{"formula": "rutile GeO2", "sg": "P42/mnm", "case": "nitrogen-hydrogen pair (N(O)–H(i)), charge 0, Cs symmetry, local vibrational mode: the highest of 3, mainly a stretch of N-H", "xc": "r2SCAN meta-GGA", "harmonic vibrational frequency [1/cm]": 3409, "harmonic vibrational frequency of the deuterated defect (H → D) [1/cm]": 2486, "ν̃_harm (¹⁴N → ¹⁵N at the defect's N) [1/cm]": 3402}
{"formula": "amorphous SiO2 with a surface OH density of 4.1 nm⁻²", "case": "band of the N-C stretch of CH3 bonded to N (mixed with the N-C stretch of CH2 bonded to C and N; the highest in wavenumber of 3 such; one mode per cell) at the reacting site after the step O-H* + Hf(NEtMe)4 → O-Hf(NEtMe)3* + HNEtMe, in-plane cell area of 1.5 nm²", "xc": "r2SCAN+rVV10", "remark": "such values missed their lab check in r2SCAN+rVV10; one small patch, and a learned potential made the glass; the product may have lower forms", "harmonic frequency [1/cm]": 1177}
{"formula": "otherwise H-terminated Si(001)-2×1", "case": "band of the symmetric Ge-H stretch of GeH2 bonded to Ge and Si (one mode per cell) at the reacting site after the step Ge2H6(g) → Ge2H5* + H* (at the two atoms of one dimer (bare Si and bare Si)), in-plane cell area of 2.4 nm²", "xc": "DFT (PBEsol)", "remark": "the product may have lower forms", "harmonic frequency [1/cm]": 2032}
{"formula": "Ir(111) with no preadsorbed species", "case": "band of the antisymmetric Ge-H stretch of GeH3 bonded to Ir (one mode per cell) at the reacting site after the step GeH4 → GeH3* + H*, in-plane cell area of 1.0 nm²", "xc": "rev-vdW-DF2", "remark": "such values missed their lab check in r2SCAN+rVV10; the product may have lower forms", "harmonic frequency [1/cm]": 2033}
{"formula": "InP", "case": "magnesium-oxygen pair (MgIn–OP), charge 0, C3v symmetry, local vibrational mode: the highest of 4, shared by the defect's Mg and O", "xc": "RPBE at r2SCAN's lattice", "remark": "may lie within the host's longitudinal optical band", "harmonic vibrational frequency (64-site supercell, single k-point) [1/cm]": 373}
{"formula": "4H-SiC(0001) with 1 ML of H atop the surface Si atoms", "case": "band of the symmetric C-H stretch of CH3 bonded to N (6 modes per cell) at the reacting site after the step Si-H* + Hf(NMe2)4 → Si-Hf(NMe2)3* + HNMe2, in-plane cell area of 1.0 nm²", "xc": "rev-vdW-DF2", "remark": "the product may have lower forms", "intensity-weighted average harmonic wavenumber [1/cm]": 2863}
{"formula": "bare β-Si3N4(0001)", "case": "band of the N-C stretch of CH2 bonded to C and N (mixed with the N-C stretch of CH3 bonded to N; the highest in wavenumber of 4 such; one mode per cell) at the reacting site after the step Hf(NEtMe)4 → Hf(NEtMe)3* + NEtMe*, 1.5 nm² cell", "xc": "r2SCAN+rVV10", "remark": "such values missed their lab check in r2SCAN+rVV10; the product may have lower forms", "harmonic frequency [1/cm]": 1193, "harmonic vibrational frequency upon H-to-D isotopic substitution [1/cm]": 1181}
{"formula": "CuAu-type In0.5Ga0.5As", "case": "carbon-hydrogen pair (C(As)–H(i)), In and Ga in alternate (001) planes (the real alloy is mostly random), charge 0, Cs symmetry, local vibrational mode: the 3rd highest of 6, a bend or wag of H across its bond to C", "xc": "PBEsol at r2SCAN's lattice", "remark": "the structure may be metastable in r2SCAN", "harmonic vibrational frequency (64-site supercell, single k-point) [1/cm]": 731}